Computed values

NaBaZnBi (F-43m) by HSE06 hybrid DFT => calculated VBM–CBM gap 0.91 eV
ScHfIrCo (F-43m), +1% biaxial strain in the (110) plane by vdW-DF => net spin moment 0.20 μB per atom
Cs3FeO4 (I4/mmm) by r2SCAN meta-GGA => atomic volume 22.9 Å³ per atom
TiV3Rh12 (Im-3m) by PET-MAD-S 1.6 (machine-learned potential) => polycrystalline longitudinal sound velocity 6.136 km s⁻¹, polycrystalline transverse sound velocity 3.515 km s⁻¹, Debye characteristic temperature from elastic data 487.7 K
Hf3Ni3Ge2Si (P-62m) by PET-OMat-S (machine-learned potential) => ΔEf -0.71 eV atom⁻¹
Ge3Si13 (R3m) by r2SCAN meta-GGA => mass per unit volume 2.945 g cm⁻³, mean nearest-neighbour distance 2.361 Å, lattice parameter a 3.874 Å, lattice parameter c 75.88 Å, average nearest-neighbor distance at the 4-coordinate Ge site 2.387 Å
Ti6CoPt (I4/mmm), (001) in-plane biaxial strain of +1% by DFT (PBEsol) => E(ε) − E(0) 1.932 meV/atom, average in-plane normal stress (+ tensile, − compressive) 1.996 GPa
InSbSe4 (P-1) by HSE06+D3(BJ) => D(E) averaged from about 0.4 eV below to about 0.4 eV above EF 0.294 states/eV per atom
Al5Ga3N4As4 (Cm) by r²SCAN+D4 => ΔEf -0.31 eV atom⁻¹
Sn4ZnSe5 (I4) by r2SCAN meta-GGA => ΔEf -0.42 eV atom⁻¹
VHfS4 (I-4) by PET-OMat-S (machine-learned potential) => K0 8 GPa
Fe3Cu (Cmcm) by HSE06 hybrid DFT => D(E) averaged from about 0.4 eV below to about 0.4 eV above EF 0.423 states/eV per atom, spin polarization ratio near the Fermi energy -48.99 %, maximum local spin moment 3.096 μ_B
Pd2CuIn (P4/mmm), -1% biaxial strain in the (110) plane by DFT (PBEsol) => atomic volume 14.8 Å³ per atom
ZnGeO3 (Cmcm) by N12-SX (remark: doubtful) => calculated lowest direct band-gap energy E_dir 4.038 eV
RbKSrCr2O8 (R3m), +4.5% biaxial strain in (0001), no Poisson relaxation by HSE06 hybrid DFT => conduction-band effective mass 2.74 m0
Ta4Fe2NiPtSn4 (I-4) by HSE06 hybrid DFT => atomic volume 18.0 Å³ per atom